Simulation summary

Q: What does DFT (r2SCAN) give for Zr3Ta2Si3C (P63/mcm)?
A: The energy of formation is -0.9 eV per atom.

Task: estimate the DFT (r2SCAN) result for the (100) facet of langbeinite-type Cs2Mg2Mo3O12.
Answer: ionization potential 6.6 eV

Task: estimate the r²SCAN+rVV10 result for the (110) surface of TlCuO2 (Cmcm) (against: TiO2).
Answer: semilocal ionisation energy 4.52 eV and semilocal electron affinity 4.17 eV

Task: estimate the r²SCAN+rVV10 result for Na2Pb(OH)6 (R-3).
Answer: density 4.11 g/cm³, energy above competing phases -10 meV/atom and cohesive energy 3.70 eV/atom
Experimentally, Na2Pb(OH)6 (phase not stated) has a density of 3.943 g/cm³.

Task: estimate the DFT (r2SCAN) result for ZrVGe (I4/mmm).
Answer: volume 17 Å³ per atom

Task: estimate the hybrid DFT (HSE06) result for GeSiSe4 (P-42m).
Answer: calculated band gap 0.7 eV

Task: estimate the DFT (r2SCAN) result for HfMnGe (Pnma).
Answer: volume 16 Å³ per atom

Q: What does r²SCAN+rVV10 give for La6Sn6V5S22 (P-1)?
A: The largest atomic moment is 1.78 μB, the magnetisation is 0.00 T and the size of the spin polarisation at Fermi level is 0.00 %.

Q: What does DFT (r2SCAN) give for GeSi2P4 (I4/m)?
A: The energy of formation is -0.1 eV per atom.

Task: estimate the DFT (r2SCAN) result for LiTi2Ta3N6 (P6_3/mcm).
Answer: energy of formation -1.6 eV per atom

Q: What does DFT (r2SCAN) give for Mg2OsSi (P63/mmc)?
A: The bulk modulus is 112 GPa.

Task: estimate the optB86b-vdW result for Lu2YO3(OH)Se (R-3m).
Answer: net moment 0.0 μB per atom

Q: What does DFT (LDA) give for Sm3Ru4Ge13 (Pm-3n) (compare: mixture) (remark: 4f levels left out)?
A: The calculated band gap in LDA is 0.00 eV.

Q: What does r²SCAN+rVV10 give for TiNb3S6 (P6_322) (remark: the magnetic order is undecided)?
A: The largest atomic moment is 0.76 μB, the magnetisation is 0.07 T, the size of the spin polarisation at Fermi level is 74 % and the lead of parallel spins over the best other order is 2 meV per magnetic atom.

Task: estimate the DFT (PBEsol) result for the (111) facet of Lu2CuAl (P4/mmm).
Answer: surface energy 1.5 J/m²

Task: estimate the DFT (r2SCAN) result for antiperovskite CoNi3N.
Answer: calculated band gap 0.0 eV

Task: estimate the DFT (r2SCAN) result for LaTa2Ru3 (P4/mmm).
Answer: energy of formation -0.3 eV per atom

Q: What does DFT (r2SCAN) give for Sc6UO12 (R-3)?
A: The volume is 12 Å³ per atom.

Task: estimate the hybrid DFT (HSE06) result for Zn3Ga10As4Te12 (P-43n).
Answer: calculated least direct gap 1.21 eV

Q: What does revTPSS give for BaCuAs (P2_13)?
A: The volume is 25 Å³ per atom.

Task: estimate the hybrid DFT (HSE06) result for ordered BaSe0.5S0.5 (R-3m).
Answer: calculated band gap 2.9 eV

Task: estimate the r²SCAN+D4 result for AlMo3Si2(NH)2(OH)N6 (Cm).
Answer: energy of formation -1.1 eV per atom

Q: What does DFT (r2SCAN) give for the (10-10) facet of TaCo3 (P6_3/mmc)?
A: The surface energy is 2.8 J/m².

Q: What does r²SCAN+U give for tetragonal scheelite BiVO4?
A: The net moment is 0.0 μB per atom.